When the aqueous equilibrium [Ru(NH3)3(H2O)3]³⁺ + NH3 ⇌ [Ru(NH3)4(H2O)2]³⁺ + H2O is calculated with ωB97M-V/SMD//B3LYP-D4 with no outer waters (remark: this method missed its lab check; the method's mean absolute error on like measurements is 8.1 log units), the decadic logarithm of the complexation constant at 25 °C is 9.7 and the standard free energy of reaction (ΔG°_r, 25 °C) is -55.2 kJ/mol.
When the cleavage of adsorbed CCCC into 2 surface-bound C2 fragments on the silicon-terminated (011) surface of IrSi (unit cell with b < a < c) is calculated with harmonic transition-state theory on RPBE//rev-vdW-DF2, the log10 of the forward rate constant in s⁻¹ at 200 °C is -5.0, the log10 of the forward rate constant in s⁻¹ at 300 °C is -2.0, the log10 of the forward rate constant in s⁻¹ at 400 °C is 0.2 and the log10 of the reverse rate coefficient in s⁻¹ per surface site at 300 °C, for unit coverages of the reacting species is 2.7.
We ran r²SCAN+rVV10 on cation–anion codoped Pca2₁ ZrO2 (Ga on 12.5% of cation sites, F on 6.25% of anion sites) (stress-free, one quasi-random Zr28Ga4O60F4 cell) and found that its mean Born effective charge on Ga atoms is 3.51 e, its mean Born effective charge on Zr atoms is 5.30 e, its mean Born effective charge on O atoms is -2.60 e and its mean Born effective charge on F atoms is -1.56 e.
We ran RPBE-D3//r²SCAN+rVV10 on SiH3(NMe2) adsorbed on hydroxylated wurtzite ZnO(0001), with 5.6 bridging OH per nm² (coverage 0.92 per nm², intact) (remark: not checked against measurements; the slab has an unscreened polarization field; a bond of the surface opens) and found that its adsorption energy E_ads (negative = exothermic) is -1.77 eV.
We ran r²SCAN+SOC + Boltzmann transport with a constant relaxation time on LuNi4As2 (space group #136) (r2SCAN structure) (remark: the same calculation in r2SCAN missed its lab check on Hall coefficients for a constant mean free path; the mean Hall coefficient's sign depends on the scattering that is assumed; so anisotropic that a polycrystal's value can lie far from the mean) and found that its normal Hall coefficient at 295 K (low field along a, negative for n-type conduction) is 1.30 ×10⁻¹⁰ m³/C, its normal Hall coefficient at 295 K in a weak magnetic field parallel to c (negative for n-type conduction) is 6.89 ×10⁻¹⁰ m³/C and its low-field ordinary Hall constant at 295 K, averaged over field directions (positive if hole-like) is 3.16 ×10⁻¹⁰ m³/C.
We ran RPBE ΔSCF on r²SCAN+rVV10 geometries on an O atom (bonded to 3 W of the surface) of reacted N2O (split into N2 (on W) and O (on W)) on clean W(110) (coverage 0.88 per nm²) (remark: not checked against measurements; other products may be lower) and found that its O 1s CLS vs. N-bonded O in gas-phase N2O (WF of the adsorbate-free surface added) is -6.35 eV.
When a C atom (in C5O5W; bonded to O and W; one of 4 alike) of reacted W(CO)6 (split into C5O5W (on Al and Ni) and CO (on Ni)) on clean NiAl(110) (coverage 1.08 per nm²) is calculated with r²SCAN on r²SCAN+rVV10 geometries (remark: other products may be lower), the net Bader charge of the carbon atom in the ground state is 0.77 e, the q_Bader(C) with the core hole (hole charge included) is 0.13 e and the Bader electrons gained by the adsorbate upon core-hole creation (overestimates the charge transfer) is 0.93.
We ran PBE0-D3(BJ) on the gas-phase reaction Si(nPr)Cl3 + HF → Si(nPr)FCl2 + HCl and found that its reaction enthalpy ΔHr at T = 298 K is -40.4 kJ/mol and its reaction entropy ΔSr (298 K, 1 bar) is 2 J/(mol K).
We ran r²SCAN+rVV10 on (0001)-oriented AlN with NH2 (θ = 0.75) and NH3 (θ = 0.25) on separate top Al atoms, after F-for-NH2 substitution at an areal density of 3.0 × 10¹⁴ cm⁻² (1.00 nm² cell) (remark: the polar slab has an unscreened field) and found that its E_VBM − E_vac for the upper half of the slab is -5.38 eV and its conduction band minimum of the slab's upper half relative to vacuum is -1.10 eV.
When Ag replacing Al at the (101)[010] STGB in θ-CuAl2 (substituting on the most open Al site, one solute atom per 0.92 nm²) is calculated with DFT-r2SCAN (remark: not checked against measurements; a lower structure of the clean boundary exists), the segregation energy E_seg (zero: solute substituting in bulk CuAl2, negative: bound) is -0.26 eV.
We ran r²SCAN+rVV10 on Sn(OMe)4 adsorbed on hydroxylated α-Al2O3(0001), with 15.3 bridging OH per nm² (coverage 0.73 per nm², intact) (remark: not checked against measurements) and found that its adsorption energy E_ads (negative = exothermic) is -2.08 eV.
We ran optB88-vdW//r²SCAN+rVV10 on the reaction O-H* + BuCCH → O-(BuCCH·H)* (BuCCH = 1-hexyne) on amorphous SiO2 with 4.1 OH per nm² (1.45 nm² cell) (remark: r2SCAN+rVV10 missed its lab check on barriers; one patch of a glass that a learned potential made; the slab has a lower form) and found that its ETS − EIS, with the adsorbed state as initial state (IS) is 1.45 eV and its TS energy relative to separated reactants is 0.31 eV.
When RuO4 adsorbed on a-Ta2O5 with an OH site density of 4.7 sites/nm² (1.27 nm² cell) is calculated with optB88-vdW//r²SCAN+rVV10 (remark: not checked against measurements; one patch of a glass that a learned potential made; the slab has a lower form), the molecular adsorption energy (negative if bound) is -0.74 eV.
We ran HSE06 on r²SCAN geometries on an O atom (bonded to 3 In and 1 Ga; 2.80 Å from the defect) at an O vacancy holding two H (charge 0; as two H on metals; the missing O was bonded to 1 In, 1 Ga and 2 Zn; nearest metals Ga at 1.8 Å, Zn at 2.0 Å, In at 2.2 Å, Zn at 2.3 Å and In at 3.6 Å) in a-InGaZnO4 obtained at a quenching rate of 270 K ps⁻¹ (remark: such values missed their lab check; a learned potential made the glass) and found that its ¹⁷O quadrupole coupling constant (C_Q) is 2.50 MHz.
We ran harmonic transition-state theory on RPBE//rev-vdW-DF2 on Al(CH3)3F* → Al(CH3)2F* + CH3* on Ru(0001) (remark: a bond is so stretched that an adsorbate may be little more than its pieces; a pose with a barely broken bond is lower; a reactant or product has no intact minimum) and found that its log10 of the forward rate constant in s⁻¹ at 200 °C is 11.7, its log10 of the forward rate constant in s⁻¹ at 300 °C is 11.8 and its log10 of the forward rate constant in s⁻¹ at 400 °C is 11.9.
We ran DFT-r2SCAN on a Ga atom (neighbours O at 1.90, 1.91, 1.93, 1.95 and 1.96 Å; nearest metal Ga at 2.89 Å; 4.76 Å from the defect) at an O vacancy holding one H (charge 0; as H on metal; the missing O was bonded to 2 Ga and 1 Zn; nearest metals Ga at 1.9 Å, Ga at 2.0 Å, Zn at 2.3 Å, Ga at 3.2 Å and Ga at 3.3 Å) in amorphous Ga-Zn-O with Ga:Zn = 5:1 (remark: a learned potential made the glass; it may ionize in a larger cell; this form is never the stable one in HSE06) and found that its spin-up minus spin-down s-electron count in the atomic PAW sphere is 0.003 electrons, its p component of the local spin magnetization in the PAW sphere is 0.000 electrons and its local d spin magnetization in the PAW sphere is 0.000 electrons.
We ran DFT-r2SCAN on an In atom (neighbours O at 2.04, 2.07, 2.11 and 2.14 Å; nearest metal Ga at 3.26 Å; 2.46 Å from the defect) at an O vacancy (charge +1; the missing O was bonded to 3 In and 1 Ga; nearest metals Ga at 1.9 Å, In at 2.3 Å, In at 2.5 Å, In at 2.8 Å and In at 3.5 Å) in amorphous indium gallium zinc oxide with an atomic ratio of In:Ga:Zn = 10:1:1 (remark: a learned potential made the glass; this form is never the stable one in HSE06) and found that its spin-up minus spin-down s-electron count in the atomic PAW sphere is 0.005 electrons, its p component of the local spin magnetization in the PAW sphere is 0.005 electrons and its local d spin magnetization in the PAW sphere is 0.005 electrons.
We ran r²SCAN + Boltzmann transport with a constant mean free path on CuAu-type NaBi (r2SCAN structure) (remark: this method missed its lab check; without dispersion, so weakly bound layers or chains may lie too far apart; the lattice has imaginary phonons at 295 K in one or more functionals; so anisotropic that a polycrystal's value can lie far from the mean) and found that its apparent Hall density at T = 295 K based on the magnitude of the average RH is 3.53 ×10²² cm⁻³ and its 295 K Hall mobility per nm of MFP is 1.40 cm²/(V s).
When gaseous Co(O)H2 (name: dihydridooxocobalt) is calculated with binary-encounter-Bethe (BEB) theory on Hartree-Fock orbitals with an ωB97M-V threshold (remark: not checked against measurements; Hartree-Fock's electronic state may differ from DFT's; a species has a lower, rearranged form), the electron-impact ionization rate constant (Maxwellian EEDF, Te = 2 eV) is 9.2e-17 m³/s, the electron-impact ionization rate constant (Maxwellian EEDF, Te = 3 eV) is 7.8e-16 m³/s, the electron-impact ionization rate constant (Maxwellian EEDF, Te = 5 eV) is 5.3e-15 m³/s and the electron-impact ionization rate constant (Maxwellian EEDF, Te = 10 eV) is 3e-14 m³/s.
When one Ar atom in amorphous sp²-bonded BN (at one cell's bottleneck, in a ring of 9 B and 9 N atoms, centred 2.13 Å from the nearest atom of the undisturbed glass, closest contact Ar to N 2.53 Å) is calculated with r²SCAN+rVV10 (remark: not checked against measurements; the glass is a bond-switching model; bonds of the glass change; counted from a lower form of the glass), the migration barrier from the lowest-energy site to the highest saddle point on the most favorable path through the glass is 1.76 eV.
When an uncharged 180° domain wall in a CuInP2S6-type monolayer of CuInP2Se6 (started between two rows of mobile ions, two walls per 2 cells) is calculated with DFT-PBEsol (remark: not checked against measurements; the wall may be at a saddle, and functionals differ widely), the domain wall energy (negative if stripe domains are favored) is 1.08 meV/Å and the maximum polar displacement within a domain as a fraction of the single-domain value is 0.99.
When nitrogen on the oxygen site in C-type Y2O3 is calculated with r²SCAN with HSE06 band edges (remark: a further charge may be stable; this method missed its lab check), the maximum stable charge state is 3 e and the q_min (lowest stable charge state) is -1 e.
When vacancy-mediated migration of silver in Nb2N (space group #162) (on Nb's site, paired with a vacancy of Nb) is calculated with RPBE on r²SCAN geometries (remark: the same calculation in r2SCAN missed its lab check), the extrinsic diffusion activation energy (fixed vacancy concentration) is 2.87 eV.
We ran DFT-PBEsol on Pd solute atom in the [001]-tilt Σ5 (210) symmetric grain boundary of bcc Mo (one solute atom per 0.89 nm²) (remark: the same calculation in r2SCAN missed its lab check) and found that its segregation energy at the most stable site, relative to a substitutional site in bulk Mo (negative = favorable segregation) is -0.99 eV.
When an O atom (neighbours Ga at 1.88 Å (which has 4 O), Zn at 1.93 Å (4 O), Zn at 1.96 Å (4 O)) in amorphous In-Ga-Zn oxide (In:Ga:Zn = 1:3:6) (defect-free, quenched sample 3, 1 eV broadening, energy scale calibrated to ZnO's measured peak) is calculated with r²SCAN with half a core hole (remark: such values missed their lab check; a learned potential made the glass), the oxygen K-edge XAS onset (0.25 Mb cross-section threshold) is 532.33 eV, the O K-edge XAS intensity-weighted average energy (IWAE, 528–548 eV) is 538.57 eV and the energy of the absorption maximum in the single-peaked O K-edge spectrum is 537.1 eV.
We ran vdW-DF2 on CCl4 on clean Cu(111) (coverage 1.14 per nm², intact) (remark: the same calculation in r2SCAN+rVV10 missed its lab check; at best metastable, as a reacted form is lower in r2SCAN+rVV10) and found that its adsorption energy E_ads (negative = exothermic) is -0.36 eV.
We ran r²SCAN-D4//PBE0-D3(BJ) on the gas-phase reaction SiEt4 → SiHEt3 + C2H4 (remark: not checked against measurements) and found that its reaction enthalpy ΔHr at T = 298 K is 133.8 kJ/mol.
When the reaction SiH3CH3(g) → SiH3* + CH3* (dissociative adsorption) at the two atoms of one dimer (bare Ge and bare Ge) on otherwise H-terminated Si(001)-(2×1) (2.36 nm² cell) is calculated with r²SCAN+rVV10, the TS distance between the Si and Ge atoms that become bonded is 3.19 angstrom, the TS distance between the C and Ge atoms that become bonded is 2.23 angstrom, the R(Si-C) in the transition-state geometry, bond broken is 2.36 angstrom and the lower-bound estimate of the transition structure's imaginary frequency is 322 cm⁻¹.
When Mg_Al at the (110) APB in RuAl (space group #221) (with a shift of 1/2[1-11], after sliding sideways from the ideal structure) is calculated with DFT-r2SCAN, the nearest-neighbor distance of Mg on the site nearest the fault plane is 2.611 angstrom, the nearest-neighbor distance of Mg far from the fault is 2.631 angstrom and the relaxation volume far from the fault is 3.0 Å3.
We ran HSE06 on r²SCAN+rVV10 geometries on Hf0.5Zr0.5O2 (Pca2₁) doped with Si at 6.25% of the cation sublattice (clamped to the polar phase's (001) plane at -1% biaxial strain, in its own lowest orientation, one quasi-random Hf15Zr15Si2O64 cell) (remark: not checked against measurements; the monoclinic phase is strongly distorted) and found that its energy relative to the monoclinic film is 52.6 meV per formula unit.
When the gas-phase reaction HfBr(OMe)3 → Hf(OMe)3 + Br is calculated with a collision-limit estimate on ωB97M-V//PBE0-D3(BJ) (remark: not checked against measurements), the log10 of the upper limit to the high-pressure-limit rate constant (s⁻¹) at 200 °C is -30.5, the log10 of the upper limit to the high-pressure-limit rate constant (s⁻¹) at 300 °C is -21.9 and the log10 of the upper limit to the high-pressure-limit rate constant (s⁻¹) at 400 °C is -15.8.
We ran G0W0 from r²SCAN + r²SCAN relaxation energies on Si on F's site in rutile MgF2 (space group P42/mnm) (remark: the host's gap may be too narrow; not converged with the cell's size; not checked against measurements) and found that its trap level Et − Ev (+1/0) is 9.14 eV.